Relaxed structures from a DFT study of Hg on Zn's site at the threading screw (c-type) dislocation in ZnO (P63mc)

They can include metastable forms and reference structures, such as a clean host or a free molecule. Learned potentials proposed many of the starting structures, and made any amorphous part.

The defect in the dipole's cell (HgO336Zn335, charge -1, net moment 1 μB), relaxed in r2SCAN:
672
Lattice="17.7143 -19.567 2.6031 20.9673 19.567 -2.603 0 0 10.4225" pbc="T T T"
O 27.659 12.105 -1.486
O 18.04 12.129 -1.417
O 16.431 14.937 -1.436
O 21.237 12.133 -1.277
O 24.454 12.13 -1.299
O 19.627 14.969 -1.197
Zn 14.752 10.284 -1.077
O 22.854 14.951 -1.121
Zn 16.382 7.505 -0.851
Zn 27.711 10.221 -0.908
Zn 16.368 13.055 -0.9
O 21.241 17.768 -0.886
Zn 26.076 7.442 -0.761
Zn 17.993 10.267 -0.803
Zn 19.594 7.456 -0.66
Zn 24.463 10.249 -0.712
Zn 21.22 10.259 -0.678
Zn 26.1 13.033 -0.705
Zn 19.603 13.073 -0.672
Zn 17.968 4.668 -0.563
Zn 22.835 7.457 -0.626
Zn 22.847 13.049 -0.607
Zn 17.96 15.885 -0.619
Zn 21.203 4.671 -0.455
Zn 24.453 4.663 -0.498
Zn 21.222 15.847 -0.442
Zn 19.587 1.891 -0.209
Zn 22.806 1.89 -0.19
O 32.382 1.874 -0.208
O 5.139 4.66 -0.121
Zn 17.916 -0.89 0.119
Zn 21.166 -0.897 0.123
Zn 1.895 0.899 0.061
Zn 5.129 0.891 0.081
Zn 34.03 0.861 0.069
Zn 37.332 0.886 0.065
O 34.021 4.63 0.142
O 8.306 4.789 0.084
Zn 14.58 -0.887 0.2
Zn 24.389 -0.882 0.183
Zn 8.321 0.847 0.189
O 9.765 2.143 0.176
Zn 27.59 -0.845 0.316
O 9.991 7.477 0.422
Zn 16.335 -3.669 0.531
Zn 6.734 3.67 0.492
O 11.457 -4.665 0.623
Zn 26.053 -3.654 0.588
O 11.643 4.664 0.611
O 11.596 10.281 0.567
O 30.956 -4.597 0.665
O 30.761 4.588 0.664
Zn 11.53 1.546 0.762
Zn 32.477 3.549 0.828
O 13.21 7.483 0.79
Zn 27.641 -6.498 0.949
Zn 13.126 -3.601 0.865
Zn 9.826 3.938 0.929
Zn 8.282 6.594 0.857
O 29.242 7.418 0.923
O 14.81 10.287 0.905
Zn 29.247 -3.655 0.994
O 8.288 -4.631 1.093
O 32.698 -1.817 1.054
O 13.434 2.007 1.092
O 16.416 7.479 1.127
O 27.641 10.226 1.071
O 16.425 13.091 1.075
Zn 11.567 -6.52 1.246
O 9.961 -1.729 1.207
O 27.587 4.628 1.191
O 14.821 4.708 1.151
Zn 11.536 6.546 1.222
O 26.011 7.444 1.213
O 18.023 10.278 1.173
Zn 30.869 -6.451 1.296
Zn 30.919 6.431 1.335
O 19.602 7.441 1.318
O 21.222 10.269 1.3
O 24.429 10.27 1.266
O 19.633 13.101 1.306
O 26.055 13.08 1.276
Zn 9.955 -9.352 1.38
O 5.113 -4.626 1.4
O 17.973 4.617 1.417
O 22.813 7.445 1.354
Zn 13.139 9.362 1.381
O 22.84 13.083 1.371
O 18.045 15.932 1.361
Zn 9.978 -3.707 1.513
O 29.122 1.78 1.515
O 21.19 4.623 1.525
O 24.415 4.62 1.484
Zn 29.31 9.281 1.542
Zn 14.746 12.164 1.521
O 21.249 15.893 1.536
Zn 8.357 -6.53 1.617
Zn 32.439 -3.637 1.61
O 6.725 -1.82 1.576
O 35.718 -1.745 1.599
O 3.513 -1.813 1.72
O 16.329 1.774 1.684
O 25.976 1.809 1.693
Zn 13.135 3.838 1.668
Zn 29.288 3.765 1.706
Zn 27.676 6.519 1.731
Zn 14.745 6.602 1.663
Zn 16.362 9.366 1.698
Zn 16.369 14.956 1.739
O 19.558 1.812 1.772
O 22.784 1.815 1.793
Zn 26.062 9.312 1.812
Zn 17.985 12.146 1.81
Zn 27.676 12.063 1.753
Zn 17.959 6.53 1.913
Zn 19.593 9.329 1.89
Zn 22.831 9.329 1.934
Zn 24.459 12.123 1.933
Zn 6.767 -3.751 2.003
O 1.9 0.982 2.042
O 37.319 1.004 2.045
Zn 16.317 3.73 2.012
Zn 21.201 6.531 2.026
Zn 24.443 6.526 1.978
Zn 21.215 12.131 1.954
Zn 19.594 14.938 2.035
O 17.909 -0.992 2.103
O 21.183 -0.98 2.106
O 5.154 0.981 2.069
O 33.97 1.118 2.107
Zn 26.074 3.741 2.106
Zn 22.846 14.911 2.109
Zn 3.513 -3.737 2.157
O 14.551 -1.047 2.231
O 24.458 -0.984 2.171
Zn 33.986 -0.898 2.194
O 8.366 1.006 2.188
Zn 19.562 3.74 2.201
Zn 22.812 3.739 2.224
O 27.755 -1.042 2.345
Zn 8.268 -0.93 2.278
Zn 11.065 -0.653 2.261
Zn 14.606 0.964 2.306
Zn 21.234 17.692 2.347
O 19.601 -14.911 2.41
O 19.564 -3.755 2.382
O 22.819 -3.752 2.411
Zn 5.131 -0.96 2.428
Zn 37.31 -0.94 2.419
Zn 30.432 0.567 2.374
Zn 27.521 0.895 2.421
O 16.331 -14.917 2.48
O 16.313 -3.759 2.509
Zn 1.888 -0.949 2.454
Zn 17.933 0.947 2.477
Zn 21.171 0.95 2.52
Zn 24.395 0.956 2.529
O 6.763 3.758 2.483
O 17.966 -12.135 2.611
O 21.215 -12.116 2.592
O 19.585 -9.327 2.637
O 17.958 -6.536 2.615
O 21.198 -6.528 2.568
O 26.069 -3.749 2.574
O 24.428 -12.065 2.721
O 16.346 -9.352 2.747
O 22.818 -9.301 2.677
O 24.45 -6.526 2.675
O 11.54 1.11 2.696
O 14.711 -12.136 2.788
O 14.719 -6.588 2.817
Zn 19.55 -1.833 2.819
Zn 22.811 -1.83 2.849
Zn 3.516 1.829 2.781
Zn 35.689 1.824 2.812
O 32.446 3.874 2.797
O 8.353 6.575 2.834
O 26.073 -9.312 2.869
O 27.689 -6.53 2.929
O 13.077 -3.809 2.853
Zn 16.279 -1.812 2.864
Zn 6.73 1.828 2.905
O 9.952 3.853 2.881
Zn 17.977 -15.884 2.968
Zn 21.216 -15.885 2.972
O 13.094 -9.346 3.009
O 29.315 -3.751 2.989
Zn 26.075 -1.823 2.989
Zn 14.736 -15.913 3.103
O 11.456 -12.153 3.104
Zn 17.964 -4.63 3.131
Zn 21.189 -4.625 3.081
Zn 5.109 4.636 3.099
Zn 19.598 -13.087 3.164
Zn 22.816 -13.077 3.223
Zn 19.591 -7.448 3.233
O 11.493 -6.528 3.226
Zn 24.422 -4.619 3.18
O 31.027 -1.013 3.189
Zn 9.82 1.924 3.213
O 11.598 6.506 3.205
Zn 16.367 -13.102 3.255
Zn 17.991 -10.286 3.291
Zn 21.204 -10.261 3.263
Zn 16.388 -7.479 3.349
Zn 22.806 -7.423 3.269
O 30.932 -6.477 3.284
Zn 14.771 -4.692 3.323
Zn 32.626 1.985 3.283
Zn 34.147 4.671 3.338
O 30.845 6.475 3.317
Zn 24.406 -10.216 3.389
O 9.885 -9.337 3.358
Zn 27.622 -4.627 3.432
Zn 13.192 -1.948 3.418
Zn 29.34 -1.85 3.413
Zn 8.257 4.691 3.391
O 13.203 9.304 3.361
Zn 13.14 -13.117 3.493
Zn 14.765 -10.288 3.471
Zn 26.026 -7.428 3.45
O 9.777 -3.85 3.482
O 29.25 9.291 3.523
O 14.828 12.11 3.499
Zn 27.646 -10.215 3.645
Zn 13.165 -7.483 3.645
O 8.261 -6.564 3.597
O 32.563 -3.624 3.591
O 13.13 3.585 3.636
O 29.052 3.932 3.64
O 14.779 6.464 3.637
Zn 9.925 7.466 3.64
O 27.578 6.583 3.707
O 16.409 9.289 3.675
O 27.641 12.094 3.731
O 16.503 14.893 3.71
Zn 11.55 -10.31 3.784
Zn 29.26 -7.4 3.751
Zn 11.55 -4.647 3.822
O 26.016 9.337 3.789
Zn 11.541 10.281 3.8
O 18.051 12.097 3.784
Zn 30.88 -4.599 3.887
O 30.686 1.707 3.875
Zn 30.911 4.557 3.888
Zn 11.472 4.656 3.864
O 17.99 6.468 3.892
O 19.625 9.287 3.867
O 22.827 9.308 3.913
O 21.241 12.125 3.933
O 24.448 12.147 3.911
Zn 9.955 -7.486 4.012
O 6.699 -3.655 3.993
O 11.352 -1.378 3.977
O 16.355 3.649 3.989
O 21.204 6.483 4.003
O 24.406 6.487 3.959
Zn 13.118 7.46 4.039
O 19.647 14.946 4.016
O 3.491 -3.68 4.136
O 25.995 3.664 4.096
Zn 29.316 7.412 4.13
Zn 14.75 10.259 4.14
O 22.862 14.955 4.089
O 34.165 -0.765 4.189
O 19.57 3.68 4.178
O 22.784 3.678 4.202
Zn 32.416 -1.749 4.315
O 8.203 -0.794 4.258
O 14.588 0.841 4.304
Zn 14.673 4.62 4.342
Zn 27.697 10.213 4.311
Zn 16.386 13.034 4.297
O 21.252 17.762 4.328
Zn 8.284 -4.781 4.375
Zn 9.568 -2.157 4.351
O 1.895 -0.888 4.433
O 5.09 -0.879 4.407
O 37.364 -0.875 4.395
O 27.493 0.806 4.39
Zn 12.739 1.732 4.368
Zn 16.34 7.444 4.357
Zn 17.981 10.238 4.403
O 17.911 0.891 4.452
O 21.155 0.895 4.497
O 24.366 0.883 4.504
Zn 28.851 2.194 4.465
Zn 27.557 4.81 4.516
Zn 19.572 7.443 4.548
Zn 26.02 7.498 4.462
Zn 21.208 10.252 4.532
Zn 24.44 10.273 4.503
Zn 26.094 13.047 4.507
Zn 19.602 13.052 4.537
Zn 5.119 -4.663 4.625
Zn 22.811 7.458 4.586
Zn 22.84 13.056 4.606
Zn 17.98 15.842 4.611
Zn 17.918 4.648 4.651
Zn 24.408 4.662 4.707
O 19.577 -1.874 4.8
O 22.834 -1.876 4.829
Zn 35.679 -1.847 4.799
O 3.571 1.882 4.761
Zn 16.216 1.861 4.811
O 35.825 1.924 4.784
Zn 21.174 4.663 4.756
Zn 21.23 15.842 4.769
O 17.98 -15.8 4.947
Zn 6.697 -1.878 4.9
O 16.336 -1.878 4.852
O 6.855 1.868 4.889
O 21.231 -15.812 4.952
Zn 3.496 -1.885 4.96
O 26.133 -1.87 4.975
Zn 19.525 1.882 4.993
Zn 22.768 1.885 5.033
Zn 25.976 1.885 5.006
O 14.725 -15.782 5.079
O 19.61 -13.032 5.142
O 17.958 -4.651 5.11
O 21.209 -4.647 5.061
O 10.184 1.889 5.144
O 5.175 4.651 5.082
O 16.359 -13.027 5.232
O 22.845 -13.024 5.204
O 21.223 -10.232 5.243
O 19.595 -7.442 5.212
O 22.84 -7.426 5.248
O 24.475 -4.641 5.163
O 32.852 2.173 5.207
O 17.992 -10.255 5.269
O 16.382 -7.49 5.326
O 14.788 -4.784 5.302
Zn 17.963 -0.887 5.324
Zn 21.203 -0.898 5.33
Zn 1.938 0.9 5.272
Zn 5.185 0.891 5.298
Zn 34.259 0.866 5.349
Zn 37.405 0.896 5.273
O 34.156 4.791 5.317
Zn 17.982 -17.73 5.372
O 14.738 -10.233 5.448
O 24.455 -10.215 5.366
O 26.086 -7.439 5.429
O 27.723 -4.653 5.414
O 13.325 -2.139 5.393
Zn 24.462 -0.899 5.373
Zn 14.767 -0.843 5.412
Zn 8.525 0.887 5.392
O 8.423 4.66 5.361
O 13.12 -12.985 5.465
O 29.503 -1.829 5.505
Zn 27.766 -0.871 5.519
Zn 19.604 -14.94 5.643
O 27.703 -10.236 5.624
O 13.102 -7.473 5.628
Zn 19.59 -3.676 5.615
Zn 22.826 -3.679 5.643
O 10.006 7.461 5.62
Zn 16.375 -14.945 5.72
O 29.333 -7.44 5.734
Zn 16.357 -3.666 5.72
Zn 31.043 1.442 5.733
Zn 6.759 3.666 5.725
Zn 18.001 -12.141 5.844
Zn 21.211 -12.116 5.824
O 11.494 -10.276 5.765
Zn 17.992 -6.484 5.841
Zn 21.208 -6.477 5.801
O 11.449 -4.66 5.819
Zn 26.068 -3.665 5.817
O 11.637 4.659 5.837
O 11.596 10.262 5.778
Zn 19.603 -9.302 5.869
Zn 22.812 -9.28 5.915
Zn 24.439 -6.471 5.907
O 30.994 -4.657 5.867
O 30.812 4.622 5.887
Zn 14.788 -12.123 6.011
Zn 24.403 -12.086 5.968
Zn 16.404 -9.343 5.982
O 9.883 -7.479 5.995
Zn 11.558 -1.551 5.972
O 13.199 7.459 6.015
Zn 26.04 -9.289 6.099
Zn 14.81 -6.593 6.067
Zn 13.265 -3.935 6.145
Zn 9.969 3.593 6.071
Zn 32.638 3.863 6.127
Zn 8.339 6.504 6.052
O 29.239 7.453 6.117
O 14.809 10.262 6.117
Zn 13.163 -9.35 6.237
Zn 27.659 -6.478 6.155
Zn 29.288 -3.692 6.154
Zn 11.557 -12.165 6.344
O 8.268 -4.706 6.35
O 9.655 -2.005 6.295
O 32.66 -1.871 6.284
O 14.8 4.623 6.315
O 16.402 7.447 6.333
O 27.654 10.273 6.291
O 16.469 13 6.273
Zn 11.556 -6.542 6.428
O 13.124 1.722 6.435
O 29.024 1.957 6.394
O 26.015 7.473 6.439
O 18.034 10.233 6.38
Zn 30.871 -6.488 6.549
O 27.606 4.693 6.483
Zn 11.523 6.514 6.46
Zn 30.912 6.482 6.522
O 19.609 7.429 6.527
O 21.23 10.265 6.512
O 24.434 10.284 6.481
O 19.647 13.085 6.518
O 26.07 13.099 6.487
Zn 9.958 -9.356 6.588
O 5.115 -4.612 6.605
O 17.975 4.622 6.634
O 22.82 7.446 6.565
Zn 13.138 9.342 6.594
O 22.852 13.09 6.584
O 18.059 15.905 6.597
Zn 13.11 3.701 6.734
O 21.202 4.621 6.736
O 24.422 4.622 6.686
Zn 14.754 12.145 6.721
O 21.267 15.894 6.748
Zn 32.523 -3.762 6.763
O 35.739 -1.805 6.786
Zn 30.929 -1.083 6.802
O 16.361 1.819 6.808
Zn 14.733 6.525 6.834
Zn 29.317 9.311 6.752
Zn 8.346 -6.597 6.866
Zn 9.951 -3.837 6.872
O 3.524 -1.806 6.941
O 6.756 -1.772 6.873
Zn 29.313 3.77 6.921
Zn 16.359 9.336 6.901
O 19.57 1.818 6.975
O 22.804 1.816 7.012
O 26.043 1.79 6.973
Zn 27.689 6.586 6.977
Zn 26.075 9.349 7.031
Zn 18.024 12.088 7.029
Zn 16.463 14.812 7.021
Zn 17.96 6.534 7.123
Zn 19.61 9.312 7.104
Zn 22.843 9.329 7.147
Zn 24.478 12.139 7.145
Zn 6.768 -3.725 7.204
Zn 16.318 3.751 7.234
Zn 21.211 6.527 7.237
Zn 24.451 6.527 7.188
Zn 21.235 12.126 7.166
Zn 19.628 14.922 7.246
O 18.05 -17.669 7.349
O 17.938 -0.979 7.312
O 21.192 -0.974 7.312
O 1.939 0.983 7.254
O 5.197 0.995 7.281
O 34.214 1.003 7.32
O 37.388 0.989 7.256
Zn 26.079 3.733 7.305
Zn 22.869 14.919 7.321
Zn 3.518 -3.731 7.375
O 14.723 -1.009 7.413
O 24.442 -0.987 7.355
Zn 34.047 -0.948 7.399
O 31.226 0.72 7.414
O 8.552 1.05 7.424
Zn 19.57 3.744 7.405
Zn 22.825 3.74 7.441
Zn 8.472 -0.959 7.498
O 27.727 -1 7.522
Zn 12.024 0.637 7.482
Zn 14.815 0.928 7.505
O 19.631 -14.907 7.622
O 22.824 -3.753 7.623
O 19.579 -3.748 7.596
Zn 37.309 -0.951 7.616
Zn 27.803 0.996 7.592
Zn 21.251 17.697 7.555
O 16.377 -14.895 7.699
O 16.331 -3.755 7.711
Zn 1.893 -0.947 7.669
Zn 5.144 -0.944 7.655
Zn 24.436 0.949 7.728
Zn 17.947 0.962 7.672
Zn 21.184 0.955 7.726
O 6.782 3.76 7.704
O 17.991 -12.124 7.823
O 21.237 -12.122 7.804
O 19.599 -9.327 7.849
O 17.971 -6.534 7.822
O 21.207 -6.532 7.78
O 26.072 -3.748 7.796
O 24.472 -12.118 7.943
O 22.836 -9.319 7.892
O 24.449 -6.53 7.886
O 11.546 -1.126 7.915
O 14.761 -12.073 7.99
O 16.369 -9.33 7.96
O 14.741 -6.572 8.045
Zn 19.571 -1.825 8.036
Zn 3.554 1.838 7.989
O 8.369 6.584 8.027
O 26.073 -9.338 8.076
O 27.67 -6.578 8.129
O 13.139 -3.855 8.096
O 29.269 -3.909 8.113
Zn 16.357 -1.826 8.138
Zn 22.812 -1.829 8.06
Zn 6.819 1.813 8.054
Zn 35.789 1.821 8.072
O 10.017 3.804 8.06
O 32.47 3.762 8.079
Zn 18.006 -15.881 8.183
Zn 21.243 -15.885 8.181
O 13.104 -9.324 8.219
Zn 26.051 -1.799 8.171
Zn 32.583 1.765 8.242
Zn 14.769 -15.895 8.299
O 11.477 -12.116 8.33
Zn 17.983 -4.632 8.333
Zn 21.199 -4.629 8.294
Zn 5.129 4.631 8.322
Zn 19.616 -13.086 8.377
Zn 22.833 -13.09 8.44
Zn 19.6 -7.45 8.445
O 11.492 -6.504 8.412
Zn 24.422 -4.621 8.394
Zn 13.269 -1.927 8.44
O 11.598 6.523 8.442
Zn 16.386 -13.083 8.463
Zn 18.004 -10.28 8.507
Zn 21.214 -10.267 8.476
Zn 22.812 -7.437 8.48
O 30.926 -6.502 8.523
Zn 8.322 4.686 8.527
O 30.837 6.434 8.511
Zn 24.42 -10.259 8.598
O 9.888 -9.3 8.57
Zn 16.411 -7.468 8.578
Zn 14.834 -4.691 8.61
Zn 29.085 -2.011 8.586
Zn 9.904 1.945 8.626
Zn 34.163 4.61 8.591
O 13.206 9.327 8.574
Zn 13.199 -13.003 8.733
Zn 14.785 -10.242 8.691
Zn 26.01 -7.459 8.663
Zn 27.588 -4.69 8.673
O 32.677 -3.905 8.729
O 31.019 -1.669 8.659
O 13.315 3.844 8.703
O 29.256 9.269 8.733
O 14.823 12.135 8.704
Zn 13.166 -7.46 8.846
O 8.311 -6.466 8.841
O 9.956 -3.591 8.841
O 14.832 6.557 8.815
Zn 27.646 -10.239 8.855
O 29.233 3.557 8.929
Zn 9.924 7.471 8.862
O 16.423 9.335 8.88
Zn 11.554 -10.269 9
Zn 29.25 -7.417 8.967
Zn 11.542 4.642 9.036
O 27.644 6.477 8.95
O 26.043 9.3 9.007
Zn 11.539 10.288 9.008
Zn 11.616 -4.654 9.074
Zn 30.86 -4.579 9.088
Zn 30.963 4.546 9.103
O 18.007 6.486 9.105
O 19.629 9.301 9.082
O 22.835 9.308 9.125
Zn 9.973 -7.455 9.246
O 6.733 -3.648 9.182
O 11.741 1.366 9.196
O 16.394 3.654 9.224
O 21.22 6.49 9.215
O 24.427 6.484 9.165
Zn 13.137 7.479 9.229
O 26.021 3.67 9.284
O 3.518 -3.676 9.354
O 34.186 -0.837 9.383
O 19.602 3.683 9.385
O 22.814 3.688 9.419
Zn 29.339 7.401 9.37
Zn 8.409 -4.62 9.544
O 8.489 -0.836 9.498
O 14.894 0.791 9.485
Zn 6.749 -7.441 9.562
Zn 32.712 -2.146 9.557
Zn 10.324 -1.734 9.563
O 1.921 -0.892 9.648
O 5.171 -0.888 9.632
O 37.374 -0.878 9.597
O 27.644 0.862 9.613
Zn 13.523 2.151 9.571
Zn 27.704 4.636 9.641
Zn 14.804 4.778 9.599
O 18.003 0.88 9.651
O 21.195 0.893 9.704
O 24.402 0.884 9.707
Zn 5.163 -4.641 9.839
Zn 6.859 -1.857 10.001
O 19.539 -1.876 10.017
O 22.79 -1.879 10.042
Zn 35.716 -1.857 10.04
O 3.523 1.882 9.969
O 6.758 1.884 10.042
Zn 29.24 1.91 9.968
O 16.252 -1.868 10.122
Zn 16.391 1.88 10.135
Zn 26.042 1.884 10.12
O 35.684 1.872 10.057
O 17.997 -15.801 10.165
O 21.247 -15.804 10.162
Zn 3.546 -1.874 10.16
O 26.013 -1.864 10.157
O 14.743 -15.8 10.29
O 17.925 -4.649 10.315
O 21.19 -4.649 10.273
O 16.356 -13.022 10.443
O 19.606 -13.023 10.356
O 22.846 -13.028 10.418
O 19.576 -7.438 10.425
O 24.455 -4.646 10.375
O 12.932 -1.894 10.371
Hg 30.903 -0.256 10.416
O 17.972 -10.239 10.485
O 21.214 -10.23 10.454
O 22.829 -7.428 10.459
O 29.087 -1.979 10.518
Zn 18.029 -17.731 10.59
O 24.449 -10.22 10.574
O 16.336 -7.452 10.553
O 26.069 -7.452 10.642
O 14.675 -4.666 10.579
O 13.118 -13.036 10.708
O 14.725 -10.242 10.669
O 27.689 -4.682 10.651
O 27.701 -10.232 10.838
O 13.083 -7.47 10.826
Zn 19.568 -3.682 10.825
Zn 16.388 -14.939 10.919
Zn 19.619 -14.933 10.854
Zn 22.81 -3.683 10.853
Zn 21.214 -12.115 11.036
O 11.489 -10.287 10.979
O 29.326 -7.433 10.95
Zn 21.196 -6.48 11.012
Zn 17.995 -12.129 11.055
Zn 19.596 -9.299 11.082
Zn 22.809 -9.283 11.122
Zn 17.974 -6.481 11.06
Zn 24.429 -6.472 11.118
Zn 14.783 -12.132 11.234
Zn 24.414 -12.096 11.166
Zn 16.381 -9.317 11.195
O 9.892 -7.472 11.222
Zn 26.031 -9.299 11.312
Zn 14.75 -6.513 11.265
Zn 11.548 -12.178 11.546
Zn 13.153 -9.34 11.452
O 17.989 -17.682 12.57
